DFT results

Within LDA, Pt8SbP2 (C2/m) (remark: doubtful: it includes the strain energy of another functional's geometry) is found to have a ΔEf of -0.3 eV/atom.
ordered In0.125Ga0.875Se0.875S0.125 (P3m1) was studied in PBEsol+D3(BJ) (remark: doubtful: it includes the strain energy of another functional's geometry), where its ΔEf equals -0.5 eV/atom.
Ti6CoPd (I4/mmm) was studied in HSE06, where its ΔEf equals -0.1 eV/atom.
Within PBEsol, TaV3Cu2 (C2/m) is found to have a ΔEf of 0.1 eV/atom.
Pt4RhCu5 (C2/m) was studied in PBEsol, where its ΔEf equals -0.1 eV/atom.
Zn2Al (Immm) was studied in SevenNet-l3i5 (machine-learned potential) (remark: doubtful: it relaxed to a cell whose proportions differ from the given one's by over 8%), where its ΔEf equals 0.0 eV/atom.
C6H17PN2O5 (P-1) was studied in PBEsol+D3(BJ) (remark: doubtful: it includes the strain energy of another functional's geometry), where its ΔEf equals -0.6 eV/atom.
Mg2YSbO6 (R3) was studied in LAK, where its ΔEf equals -2.8 eV/atom.
Within PBEsol, Zr2IrCo3 (R-3m) is found to have a ΔEf of -0.5 eV/atom.
Co3Ru3Al5Ge (Cmm2) was studied in rSCAN (remark: doubtful: it includes the strain energy of another functional's geometry), where its ΔEf equals -0.6 eV/atom.
ZnMoO4 (I41/a) was studied in r2SCAN, where its ΔEf equals -1.9 eV/atom. Experimentally, ZnMoO4 (P-1) has a formation enthalpy of -1139.7 kJ/mol.
Within LDA, RhCu2 (Cmcm) is found to have a ΔEf of 0.1 eV/atom.
Within PBEsol, Ti3Ru4Pt2Al3 (P-3m1) is found to have a ΔEf of -0.9 eV/atom.
Within PBEsol, Cu2SnS2Se (Cmc21) is found to have a ΔEf of -0.3 eV/atom.
LuCuNiGe2 (I-4m2) was studied in r2SCAN, where its ΔEf equals -0.6 eV/atom.
Within r2SCAN, Sc2OsNi (P4/mmm) is found to have a ΔEf of -0.5 eV/atom.
Ti2VSi2 (P4/mbm) was studied in revTPSS (remark: doubtful: it includes the strain energy of another functional's geometry), where its ΔEf equals -0.8 eV/atom.
Within PBEsol, HfTiRhCu3 (P4mm) is found to have a ΔEf of -0.3 eV/atom.
Within r2SCAN+rVV10, LiYbAg2P2 (P-3m1) is found to have a ΔEf of -0.7 eV/atom.
TiMn2P2 (I4/mmm) was studied in optB88-vdW (remark: doubtful: it includes the strain energy of another functional's geometry), where its ΔEf equals -0.6 eV/atom.
ordered Hf0.25Zr0.25Ti0.5Se0.5Te1.5 (Pm) was studied in rev-vdW-DF2, where its ΔEf equals -0.9 eV/atom.
CrHf2NbN4 (C2/m) was studied in MACE-MPA-0 (machine-learned potential), where its ΔEf equals -1.2 eV/atom.
Within LDA, SrAl2P2 (P63/mmc) is found to have a ΔEf of -0.8 eV/atom.
WCu7 (Fm-3m) was studied in mBEEF, where its ΔEf equals 0.4 eV/atom.